| Formula | Space group | System | Theory | Result |
|---|---|---|---|---|
| InGaS2 | P63mc | +1.5% biaxial strain in the (0001) plane | LDA | hole conductivity effective mass (directional harmonic mean) 0.218 m₀ |
| ZnSiO3 | R32 | - | rigid-ion Morse (force field) | elastic tensor component C44 44.01 GPa; Hill-averaged Poisson ratio 0.349; isotropic aggregate VP 7.778 km s⁻¹; polycrystalline transverse sound velocity 3.741 km s⁻¹; elastic-constant Debye temperature TD 603.1 K |
| BaSrTi2O6 | Pm | - | PBE | unit-cell parameter a 4.034 Å; b lattice parameter 3.962 Å; c-axis length 8.058 Å; crystal density 5.372 g/cc; mean nearest-neighbor separation 2.063 Å; interaxial angle β in the conventional cell 90.35 ° |
| Sn3SiGe4 | R3 | - | GFN1-xTB (tight binding) | cell volume per atom 23.8 A^3/atom |
| In2Ga2SSe3 | P3m1 | - | PET-MAD-S 1.6+D3(BJ) (machine-learned potential) | ΔEf -0.67 eV/atom |
| h-MgO | P63/mmc | - | SevenNet-0 (machine-learned potential) | ΔE relative to the B1 phase 51.93 meV atom⁻¹ |
| FeNiB2 | P2_1/m | +0.8% uniaxial strain along [001] | PBEsol | DOS within ~0.2 eV of EF 0.435 states/eV per atom; total energy per atom referenced to zero strain 0.414 meV atom⁻¹; σ (uniaxial, tension positive) 1.294 GPa |
| InGaAlP3 | P3m1 | - | MACE-MPA-0 (machine-learned potential) | B0 81 GPa |